First-principles data

interstitial N$_2$ in a-InGaZnO$_4$, mean over sites beside voids by r²SCAN + transition-state theory (remark: a learned potential made the glass; not checked against measurements; a lower hop is often missed; one hop doesn't show how mobile it is) -> log10 rate of the lowest-barrier N$_2$ diffusion hop, in s⁻¹, charge state 0, T = 100 °C -9.8, log10 rate of the lowest-barrier N$_2$ diffusion hop, in s⁻¹, charge state 0, T = 250 °C -3.5, log10 rate of the lowest-barrier N$_2$ diffusion hop, in s⁻¹, charge state 0, T = 400 °C 0.0